{"compound": "Co(0001) (clean surface)", "system": "ordered monolayer of the carboxylic acid C7HF5O2 (R-COOH → RCOO* + ½ H2, R = pentafluorophenyl), coverage 3.81 molecules nm⁻², 2 per surface cell", "method": "BEEF-vdW on rev-vdW-DF2 geometries", "remark": "not checked against measurements; uncertain by about 0.2 μB", "change in the ferromagnetic slab's spin moment on coating [μB per molecule]": 0.0}
{"compound": "bare Ni(111)", "system": "ordered monolayer of the carboxylic acid C7HF5O2 (R-COOH → RCOO* + ½ H2, R = pentafluorophenyl), 2.75 molecules per nm², 1 per cell", "method": "optB88-vdW on rev-vdW-DF2 geometries", "remark": "not checked against measurements; uncertain by about 0.2 μB", "change in the ferromagnetic slab's spin moment on coating [μB per molecule]": 0.0}